Calculated properties

WCl₅ adsorbate on θ-TaN(0001) with 100% NH occupancy of the next N layer sites, molecularly adsorbed at 1.12 per nm² by vdW-DF2 (remark: not checked against measurements; an idealized termination) → adsorption energy E_ads (negative = exothermic) -1.23 eV
F₂/Si(111):Cl, with each top-layer Si bonded to a single Cl, molecularly adsorbed at 0.87 per nm² by r2SCAN+rVV10 (remark: not checked against measurements; at best metastable, as a reacted form is lower in r2SCAN+rVV10) → adsorption energy E_ads (negative = exothermic) -0.10 eV
AlCl3 adsorbed on Al-terminated Al3Ta(110) precovered with 8.6 CH3O per nm², 1.4 nm² cell by r2SCAN+rVV10//rev-vdW-DF2 (remark: the same calculation in rev-vdW-DF2 missed its lab check on clean surfaces; the surface itself rearranges; the layer rearranges into a lower form than its reference; it may split as it lands) → E_ads (negative if bound) -0.60 eV
ScCp2Cl adsorbed on Al/Sc-terminated Al3Sc(111) precovered with 3.4 CH3CH(CH2)CH3 per nm², A = 2.03 nm² by rev-vdW-DF2 (remark: this method missed its lab check on clean surfaces) → E_ads (negative if bound) -0.52 eV